Task: estimate the r2SCAN result for the (210) surface of LiF (Fm3̄m) (16.1 Å slab, cut between atomic planes 0.89 Å apart, with Li and F outermost on both sides, reconstructed in a cell of 3.99 × 8.92 Å) (remark: may be a surface state).
Answer: depth of the highest filled level below the vacuum level 8.14 eV

Q: What does r2SCAN give for (101̄0) cleavage through a layer of interstitial Fe in AlN (P6₃mc) (wurtzite structure, 1.62 Fe per nm² or 1 per 4 primitive cells of the plane, neutral cell, cut between atomic planes 1.79 Å apart, with Al and N outermost on both sides, with Fe on the relaxed surface after cleaving) (remark: may depend on the slab's thickness; may be a surface state)?
A: The depth of the highest filled level below the vacuum level (of the face with Fe) is 4.34 eV.

Q: What does r2SCAN give for the (100) surface of CdTe (F4̄3m) (19.7 Å slab, with a stepped cut in a cell of 6.55 × 6.55 Å) (remark: the clean faces are a reconstruction, which may need heat to form; may depend on the slab's thickness; may be a surface state)?
A: The depth of the highest filled level below the vacuum level is 5.43 eV.

Q: What does r2SCAN give for the (111) surface of BN (F4̄3m) (18.8 Å slab, with a stepped cut in a cell of 5.11 × 5.11 Å at 60°) (remark: may depend on the slab's thickness; the slab has begun to turn into another phase; may be a surface state)?
A: The depth of the highest filled level below the vacuum level (the lower of its 2 distinct values) is 2.11 eV and the depth of the highest filled level below the vacuum level (the higher of its 2 distinct values) is 3.77 eV.

Task: estimate the r2SCAN result for the (110) surface of BaZrO₃ (Pm3̄m) (cubic perovskite structure, 17.8 Å slab, relaxed in the 1×1 cell, a cut that shares one atomic plane's atoms between the two sides, with O outermost on both sides) (remark: may be a surface state).
Answer: depth of the highest filled level below the vacuum level 5.93 eV